La6In5Sn [Immm] by r2SCAN → states at Fermi level with spin-orbit coupling 0.39 per eV per atom